Computed values

crystal; space group; case; method; remark; result
Ru₂Al₃; No. 139; Ta diffusion via vacancies, starting from an Ta_Ru–V_Ru pair, whose minimum-energy arrangement puts Ta on the Al sublattice; optB86b-vdW on r²SCAN geometries; "not checked against measurements; an upper bound; activation energies built on it missed their lab check"; "barrier to migration parallel to the (001) plane 3.21 eV; upper bound on the migration barrier for three-dimensional diffusion 8.66 eV; highest transition-state energy among the impurity hops, referenced to the ground-state impurity–vacancy complex 2.06 eV"
OsAl; No. 221; La diffusion via vacancies, substituting for Al, as a complex with a vacant Al site; PBEsol on r²SCAN geometries; "not checked against measurements; an upper bound; activation energies built on it missed their lab check"; "migration barrier in all three dimensions 4.72 eV; highest transition-state energy among the impurity hops, referenced to the ground-state impurity–vacancy complex 2.58 eV"
HfSiO4; I41/amd; Ge migration by the interstitial mechanism, path: the lowest for long-range travel along one line, charge +4; r²SCAN; "depends on the cell's size; not checked against measurements"; migration barrier Em 1.21 eV
hafnium nitride; No. 225; Fe diffusion via vacancies, substituting for N, as a complex with a vacant N site; r²SCAN; "not checked against measurements; activation energies built on it missed their lab check"; "migration barrier in all three dimensions 2.73 eV; highest transition-state energy among the impurity hops, referenced to the ground-state impurity–vacancy complex 2.58 eV"
diffusion of the interstitial Al in bulk WC-type TaN; -; -; GGA-PBEsol; not checked against measurements; migration activation energy 2.67 eV
interstitial F diffusion along the (011) twin boundary in MnP-type NiSi; -; -; r²SCAN; "not checked against measurements; some host atoms leave their sites in the lowest form"; "[100] migration barrier 0.86 eV; [011̄] migration barrier 0.71 eV"
ZrN; Fm-3m; Rh migration by the interstitial mechanism; PBEsol on r²SCAN geometries; not checked against measurements; "migration barrier in all three dimensions 0.39 eV; highest saddle-point energy along the Rh diffusion path relative to bulk Rh 8.50 eV; energy of the true interstitial relative to the lowest-energy configuration, in which it occupies a host site 0.25 eV; migration barrier for purely interstitial diffusion, without occupying a host lattice site 0.14 eV"
titanium; No. 194; Ru diffusion via vacancies, substituting for Ti, as a complex with a vacant Ti site; r²SCAN; "not checked against measurements; a lower path may be missing"; "barrier to migration parallel to the (001) plane 0.74 eV; highest transition-state energy among the impurity hops, referenced to the ground-state impurity–vacancy complex 0.74 eV"
ruthenium monosilicide; No. 221; Al diffusion via vacancies, substituting for Si, as a complex with a vacant Si site; optB86b-vdW on r²SCAN geometries; "not checked against measurements; activation energies built on it missed their lab check"; "migration barrier in all three dimensions 2.35 eV; highest transition-state energy among the impurity hops, referenced to the ground-state impurity–vacancy complex 2.35 eV"
ditungsten carbide; No. 162; Ga diffusion via vacancies, substituting for W, as a complex with a vacant W site; optB86b-vdW on r²SCAN geometries; "not checked against measurements; activation energies built on it missed their lab check"; "migration barrier Em (∥ [001]) 3.09 eV; upper bound on the migration barrier for three-dimensional diffusion 3.52 eV; highest transition-state energy among the impurity hops, referenced to the ground-state impurity–vacancy complex 2.73 eV"
the Si vacancy on Si-terminated C11b WSi2(112); -; top atoms shifted to the lowest form found in the cut's own cell; GGA-PBEsol; "the same calculation in r2SCAN missed its lab check on pure metals' adatoms; may depend on the cell's size; this form of the face wouldn't be stable in equilibrium"; "energy barrier to migration parallel to [111̄] 1.01 eV; diffusion barrier Em perpendicular to [111̄] 0.25 eV"
iridium oxide; No. 136; interstitial Sb (Sbᵢ) diffusion; RPBE on r²SCAN geometries; "not checked against measurements; a structure wasn't relaxed in its final electronic state"; "migration barrier Em (∥ [001]) 0.54 eV; migration barrier in all three dimensions 1.62 eV; highest saddle-point energy along the Sb diffusion path relative to bulk Sb 5.79 eV; energy of the true interstitial relative to the lowest-energy configuration, in which it occupies a host site 0.23 eV; migration barrier for purely interstitial diffusion, without occupying a host lattice site 0.32 eV"